Calculated properties

4H-SiC [P63mc], Ga on Si's site next to a vacancy of Si, in the lowest form on its migration path by hybrid DFT (HSE06) (remark: a rival form or path lies close; the pair may not be bound; the supercell may bias an open shell's anisotropy; not checked against measurements) → minimum eigenvalue of the elastic dipole tensor P(q = -1), electron chemical potential at the VBM (positive for a defect that expands the host) -21.4 eV, intermediate principal double-force moment of the defect (elastic dipole, positive = expansive), charge -1, Fermi level at the top of the valence band -5.8 eV, most positive principal value of the elastic dipole tensor for charge state -1, Fermi level pinned at the VBM (positive for an expansive defect) 6.9 eV
the aqueous cleavage of the Si-H bond of Si(GeH3)(OH)2-H (a cluster model of SiGe) by F⁻, 3 further explicit waters, etchant at 1 mol/L, associative path by LC-ωPBE-D3(BJ)/SMD//B3LYP-D4 (remark: this method missed its lab check) → Gibbs energy of activation at 25 °C taken as the largest increase from the reactants or any preceding minimum 80.5 kJ mol⁻¹, log10 of the pseudo-first-order Eyring rate constant per bond in s⁻¹ at 25 °C and 1 mol/L etchant -1.3
surface reaction IrH(PF3)_ads → IrH_ads + PF3_ads at the Al/Ir-terminated (110) surface of IrAl by rev-vdW-DF2 (remark: this method puts whole depositions too far uphill) → ΔE of reaction with adsorbates at infinite separation 0.35 eV
hydroxyl-terminated α-Al2O3(0001) (15.3 μ-OH/nm²), band of the O-H stretch of hydrogen-bonded OH bonded to two Al (the higher in wavenumber of 2 such; 2 modes per cell) at the reacting site after the step O-H* + O-MoF5* → (O)2MoF4* + HF (earlier: MoF6 binds at O-H and loses F as HF), A_cell = 1.4 nm² by r2SCAN+rVV10 (remark: such values missed their lab check in r2SCAN+rVV10; the product may have lower forms; rough for a hydrogen-bonded group) → anharmonic frequency (Morse estimate) 3450 cm-1
Si(110) with all other surface sites terminated by H, reaction Si3H8(g) → Si3H7* + H* (dissociative adsorption) at two bonded surface atoms (bare Si and bare Si), lateral cell size 1.25 nm² by transition-state theory on HSE06-D3(BJ)//r2SCAN+rVV10 with a CCSD(T) cluster correction (remark: r2SCAN+rVV10 missed its lab check on barriers) → log10 of the barrier-crossing rate in s⁻¹ per vacant site from the gas phase at 400 °C and 1 Torr 0.6, log10 of the barrier-crossing rate in s⁻¹ per vacant site from the gas phase at 600 °C and 1 Torr 0.5, log10 of the barrier-crossing rate in s⁻¹ per vacant site from the gas phase at 800 °C and 1 Torr 0.5, log10 of the barrier-crossing rate in s⁻¹ per vacant site from the gas phase at 1000 °C and 1 Torr 0.5, log10 of the rate constant (s⁻¹) for reaction from the adsorbed state at 400 °C 8.3, log10 of the rate constant (s⁻¹) for reaction from the adsorbed state at 600 °C 9.2
gas-phase EI fragmentation pathway MnCl(CO)5 + e⁻ → Mn(CO)5 + Cl⁺ + 2e⁻ by ωB97M-V//ωB97X-D3(BJ) (remark: not checked against measurements; far from the other functionals; the double hybrid and the other functionals disagree) → 0 K thermochemical limit for the reaction 16.38 eV
bare Mo(110), Cl atom (bonded to 3 Mo of the surface; one of 2 alike) of reacted Cl2 (split into 2 × Cl (on Mo)), coverage 0.89 per nm² by RPBE ΔSCF on r2SCAN+rVV10 geometries (remark: not checked against measurements; other products may be lower) → Cl 2p3/2 core-electron binding energy shift (ΔCEBE) from Cl-bound Cl in Cl2 vapor, vacuum-referenced by adding the adsorbate-free surface's work function -3.93 eV
surface reaction CH2CH_ads → CH2_ads + CH_ads at the Co/Si-terminated (100) surface of CoSi by optB88-vdW//rev-vdW-DF2 (remark: the same calculation in rev-vdW-DF2 missed its lab check) → intrinsic activation energy of the surface step, from the adsorbed reactant 1.63 eV